{"formula": "P4_2/mnm IrO2(100)/Pm-3m BaZrO3(100) interface, lattice match 2", "xc": "r²SCAN+rVV10", "minimum atom–atom distance between film and substrate [angstrom]": 1.93, "dipole-induced potential shift at the interface [eV]": 1.62}
{"formula": "P6_3/mmc Ti(10-11)/Ia-3 In2O3(110) interface", "xc": "r²SCAN+rVV10", "minimum atom–atom distance between film and substrate [angstrom]": 1.85, "dipole-induced potential shift at the interface [eV]": 0.199}
{"formula": "P6_3/mmc Ho(0001)/P6_3mc AlN(0001)B interface, lattice match 2", "xc": "r²SCAN+rVV10", "minimum atom–atom distance between film and substrate [angstrom]": 2.42, "dipole-induced potential shift at the interface [eV]": 0.919}
{"formula": "I4/mmm In(101) on P3m1 CuScS2(11-20)", "xc": "r²SCAN+rVV10", "minimum atom–atom distance between film and substrate [angstrom]": 2.64, "dipole-induced potential shift at the interface [eV]": -0.335}
{"formula": "Cmcm CaTi2O4(001)/Fdd2 Au2O3(100) interface", "xc": "r²SCAN+rVV10", "minimum atom–atom distance between film and substrate [angstrom]": 2.18, "dipole-induced potential shift at the interface [eV]": -3.92}
{"formula": "Pm-3m TbZn(100) on Fm-3m LiCl(100)", "xc": "r²SCAN+rVV10", "minimum atom–atom distance between film and substrate [angstrom]": 2.81, "dipole-induced potential shift at the interface [eV]": 0.874}
{"formula": "P4/mmm MnGa(001) on Pnma SrSnO3(010)", "xc": "r²SCAN+rVV10", "minimum atom–atom distance between film and substrate [angstrom]": 1.88}
{"formula": "C2/m CuAl(11-2) on Pnma P2O5(100)", "xc": "r²SCAN+rVV10", "minimum atom–atom distance between film and substrate [angstrom]": 2.08, "dipole-induced potential shift at the interface [eV]": 0.552}
{"formula": "P63/mmc Ta2GaC(0001) on Fm-3m MgO(100)", "xc": "r²SCAN+rVV10", "minimum atom–atom distance between film and substrate [angstrom]": 2.48, "dipole-induced potential shift at the interface [eV]": 2.58}
{"formula": "Fm-3m TiN(100) on Fm-3m Rb2Te(111), fit 2", "xc": "r²SCAN+rVV10", "minimum atom–atom distance between film and substrate [angstrom]": 3.01, "dipole-induced potential shift at the interface [eV]": 1.50}
{"formula": "I4_1/amd MoB(001)/Fm-3m HgF2(100) interface", "xc": "r²SCAN+rVV10", "minimum atom–atom distance between film and substrate [angstrom]": 1.41, "dipole-induced potential shift at the interface [eV]": -2.19}
{"formula": "Fm-3m Pt(110) on C2/c BiVO4(11-1)", "xc": "r²SCAN+rVV10", "minimum atom–atom distance between film and substrate [angstrom]": 2.03, "dipole-induced potential shift at the interface [eV]": 0.805}